First-principles data

reaction [Cu(H₂O)₄]⁺ + Br⁻ ⇌ [CuBr(H₂O)₃] + H₂O in aqueous solution | r²SCAN-D4/SMD//B3LYP-D4 with 12 explicit outer waters (remark: the same calculation in ωB97M-V/SMD missed its lab check; the method's mean absolute error on like measurements is 1.9 log units) | log10 of the binding constant at 25 °C: 4.7
[Bi(H₂O)₈]^3+ + HPO₄^2- = [Bi(H₂PO₄)(OH)(H₂O)₄]^+ + 3 H₂O (aqueous), ligand, in any protonation state: phosphate | PBE0-D3(BJ)/SMD//B3LYP-D4 with 12 explicit outer waters (remark: the same calculation in ωB97M-V/SMD missed its lab check; the method's mean absolute error on like measurements is 2.2 log units) | log10 of the binding constant at 25 °C: 6.4